First-principles data

the reaction 4/3 AlH3(N(CH3)3)(g) + MoCl4(g) → Mo(s) + 4/3 AlCl3(g) + 4/3 N(CH3)3(g) + 2 H2(g) by ωB97M-V with measured sublimation enthalpies (remark: this method missed its lab check) -> change in enthalpy on reaction, ΔH, at 298 K -4.57 eV
reaction Ru(CH2CHCH2)2(cod)(g) + 9 H2(g) → Ru(s) + 4 C2H4(g) + 6 CH4(g), cod: 1,5-cyclooctadiene by CCSD(T) with measured sublimation enthalpies -> change in enthalpy on reaction, ΔH, at 298 K -4.70 eV
the reaction Rh(C2H4)2Cp(g) + 15/2 HCHO(g) → Rh(s) + 2 C2H4(g) + 15/2 CO(g) + 5 CH4(g) by ωB97M-V with measured sublimation enthalpies (remark: this method missed its lab check) -> change in enthalpy on reaction, ΔH, at 298 K -5.57 eV